* LiLa₂CuO₂S₂ (space group P4̄m2), biaxial ε∥ = +0.8%, (100) plane: r2SCAN energy relative to the unstrained structure 1.097 meV/atom, half-trace of the in-plane stress tensor (compression negative) 1.270 GPa
* Mg₂CdZnO₄ (space group P4mm), biaxial ε∥ = -3%, (001) plane: MACE-MPA-0+D3(BJ) (machine-learned potential) energy relative to the unstrained structure 7.754 meV/atom, half-trace of the in-plane stress tensor (compression negative) -2.932 GPa
* As₂SSe₂ (space group R3̄m), biaxial ε∥ = +3%, (0001) plane: r²SCAN+D3(BJ) energy relative to the unstrained structure 16.38 meV/atom, half-trace of the in-plane stress tensor (compression negative) 3.809 GPa
* Hf₄TaW₃Si₄ (space group I4̄2m), biaxial ε∥ = -2.25%, (001) plane: MACE-MPA-0 (machine-learned potential) energy relative to the unstrained structure 22.72 meV/atom, half-trace of the in-plane stress tensor (compression negative) -9.573 GPa
* K₂Li₂TiSe₄ (space group C222), +1.5% shear, axes [100] and [001]: PBEsol energy relative to the unstrained structure 0.218 meV/atom, shearing stress 0.177 GPa
* Cs₂LiAuF₆ (space group I4/mmm), +2.25% shear, axes [110] and [001]: MACE-MPA-0 (machine-learned potential) energy relative to the unstrained structure 0.346 meV/atom, shearing stress 0.257 GPa
* tellurium (space group P3₁21), +3% shear, axes [0001] and [11̄00]: vdW-DF3-opt1 (remark: doubtful: it relaxed to a cell whose proportions differ from the given one's by over 8%) energy relative to the unstrained structure 4.378 meV/atom, shearing stress 1.462 GPa
* K3TaSeTe3 (space group R3m), +2.4% uniaxial strain along [1-100]: PBEsol energy relative to the unstrained structure -0.503 meV/atom, uniaxial tensile stress (negative in compression) -0.157 GPa
* thortveitite-type scandium pyrogermanate, (100) in-plane biaxial strain of +1.5%, no out-of-plane cell relaxation: MS1 energy relative to the unstrained structure 4.542 meV/atom, half-trace of the in-plane stress tensor (compression negative) 4.985 GPa
* La₂SeF₂Cl₂ (space group R3̄m), uniaxial ε_[11̄00] = +2.4%, ε⊥ = 0: PET-MAD-S 1.6+D3(BJ) (machine-learned potential) energy relative to the unstrained structure 4.938 meV/atom, uniaxial tensile stress (negative in compression) 2.839 GPa
* Ag₂Cu₂TiTe₄ (space group I4̄2m), biaxial ε∥ = +1.5%, (001) plane: PET-MAD-S 1.6 (machine-learned potential) energy relative to the unstrained structure 2.057 meV/atom, half-trace of the in-plane stress tensor (compression negative) 0.813 GPa
* YAgSn₂S₄ (space group P2/m), uniaxial strain ε = -1% along [001]: LDA energy relative to the unstrained structure 0.490 meV/atom, uniaxial tensile stress (negative in compression) -0.720 GPa
* cubic indium(III) nitride, uniaxial strain ε = -1% along [110]: GFN1-xTB (tight binding) energy relative to the unstrained structure 0.451 meV/atom, uniaxial tensile stress (negative in compression) -0.842 GPa
* ZnCd₂Se₃ (space group P3m1), uniaxial strain ε = -1% along [0001]: PBEsol energy relative to the unstrained structure 0.581 meV/atom, uniaxial tensile stress (negative in compression) -0.708 GPa
* In₄GaAs₅ (space group Imm2), uniaxial ε_[100] = -3%, ε⊥ = 0: r2SCAN energy relative to the unstrained structure 8.575 meV/atom, uniaxial tensile stress (negative in compression) -3.444 GPa
* RbKLi₂Se₂ (space group P4mm), (110) in-plane biaxial strain of +3%, no out-of-plane cell relaxation: MACE-MPA-0 (machine-learned potential) energy relative to the unstrained structure 7.010 meV/atom, half-trace of the in-plane stress tensor (compression negative) 1.341 GPa
* FeNi₄ (space group Immm), biaxial ε∥ = +1.5%, (100) plane: PET-OMat-S (machine-learned potential) energy relative to the unstrained structure 5.779 meV/atom, half-trace of the in-plane stress tensor (compression negative) 5.511 GPa
* CsAg2RhF6 (space group R-3), +1.6% uniaxial strain along [11-20]: rev-vdW-DF2 energy relative to the unstrained structure 0.865 meV/atom, uniaxial tensile stress (negative in compression) 0.449 GPa
* LiSrP (space group P6̄m2), biaxial ε∥ = +1.2%, (112̄0) plane: CHGNet 0.3.0 (machine-learned potential) energy relative to the unstrained structure 1.145 meV/atom, half-trace of the in-plane stress tensor (compression negative) 0.700 GPa
* FePt₂Ni (space group P4/mmm), biaxial ε∥ = +0.5%, (001) plane: PET-OMat-S (machine-learned potential) energy relative to the unstrained structure 0.479 meV/atom, half-trace of the in-plane stress tensor (compression negative) 1.141 GPa
* MgCd₄O₅ (space group I4̄), uniaxial strain ε = -1.5% along [001]: PBEsol energy relative to the unstrained structure 0.285 meV/atom, uniaxial tensile stress (negative in compression) -0.387 GPa
* zinc-blende CdSe (space group F-43m), -3% biaxial strain in the (110) plane, other dimensions held: r2SCAN energy relative to the unstrained structure 19.90 meV/atom, half-trace of the in-plane stress tensor (compression negative) -3.901 GPa
* Ba2NF (space group R-3m), +2.4% biaxial strain in the (0001) plane: r²SCAN+D4 energy relative to the unstrained structure 7.564 meV/atom, half-trace of the in-plane stress tensor (compression negative) 2.183 GPa
* Mg₄STe₃ (space group Cm), biaxial ε∥ = +2%, (001) plane: r2SCAN energy relative to the unstrained structure 3.895 meV/atom, half-trace of the in-plane stress tensor (compression negative) 1.009 GPa